## monoclinic Ta₂KTe₄ (No. 12)
r²SCAN+rVV10 results
shear modulus: 20 GPa
Young's modulus: 51 GPa

## monoclinic Pt₂CuS₄ (No. 10)
HSEsol results
computed least direct gap: 1.41 eV
density: 7.91 g/cm³
energy above competing phases: -19 meV/atom

## rhombohedral Al₂Mg₃Se₆ (No. 146)
HSE results
net magnetic moment: 0.00 μB per atom

## monoclinic Sn₂Zn₂Sb₃P (No. 5), (100)-oriented surface
r²SCAN results
surface energy: 0.57 J/m²

## La11Ni4Zn9 (Cmmm)
a learned potential, harmonic, on a structure that the potential relaxed and DFT didn't results
lowest optical phonon at Γ (negative if imaginary) by a learned potential: 35 cm⁻¹
highest phonon at Γ without the LO shift by a learned potential: 147 cm⁻¹
lowest phonon among the waves that double the cell (negative if imaginary) by a learned potential: 8 cm⁻¹
most imaginary phonon (negative, or 0 if there is none) by a learned potential: 0 cm⁻¹
top of the phonon spectrum by a learned potential: 149 cm⁻¹
mean phonon frequency by a learned potential: 97 cm⁻¹

## cubic WSi (No. 198), (111)-oriented surface
r²SCAN results
surface energy: 2.50 J/m²

## rhombohedral Zn₄Se₃S (No. 160)
r²SCAN results
formation energy: -0.87 eV per atom

## Ga2TeSe2 (I41md)
Boltzmann equation in r²SCAN+rVV10 results
share of the lattice thermal conductivity that is tunnelling between modes at 300 K by the Boltzmann equation in r2SCAN: 2.00 %
ratio of the best direction's lattice thermal conductivity to the worst's at 300 K by the Boltzmann equation in r2SCAN: 1.04
lattice thermal conductivity in its worst direction at 300 K by the Boltzmann equation in r2SCAN: 3.01 W/(m K)
mean width of the phonons, as a share of their frequency, at 300 K by the Boltzmann equation in r2SCAN: 1.10 %
mean lattice thermal conductivity in r2SCAN with dispersion forces at 300 K: 3.1 W/(m K)

## monoclinic YTmO₃ (No. 5)
DD-r²SCANH results
remark: 4f levels left out
excess of the least direct gap over the band gap by DD-r2SCANH: 0.04 eV

## cubic Bi₅Se₈ (No. 216)
r²SCAN results
ratio of the second-greatest to the greatest of the three principal plasma energies: 1
share of sunlight that a flat surface absorbs: 66 %
transmittance of daylight through a film 10 nm thick: 45 %
plasmonic quality −ε1/ε2 at 633 nm: 0.00
reflectance at 633 nm: 35 %
contrast of the reflectance between polarisations at 633 nm: 0 points

## rhombohedral indium monoselenide (InSe) (No. 160)
MPB, on r²SCAN with the gap of HSE06 results
least pitch of two waveguides at 1550 nm: 1278 nm

## HfBe2 (P6/mmm)
GGA-PBEsol results
formation energy: -0.16 eV per atom

## gamma-silicon nitride (No. 227)
an independent-particle absorption spectrum (r²SCAN, shifted to HSE06's gap) results
computed height of the onset of absorption above the band gap: 1.14 eV
birefringence at 589 nm: 0.000
refractive index at 589 nm: 2.18
experimental value: Si3N4 (amorphous): refractive index = 2.05 (298 K)

## monoclinic GaZnAgTe₃ (No. 8)
perturbation theory (r²SCAN) results
electronic permittivity, as AMSET was given it: 9.6

## hexagonal Y₂CTe (No. 194)
Boltzmann equation in r²SCAN+rVV10 results
share of the lattice thermal conductivity that is tunnelling between modes at 300 K by the Boltzmann equation in r2SCAN: 2.85 %
mean width of the phonons, as a share of their frequency, at 300 K by the Boltzmann equation in r2SCAN: 2.21 %

## monoclinic Sn₂Zn₂SbP₃ (No. 5)
HSE results
computed band gap: 1.05 eV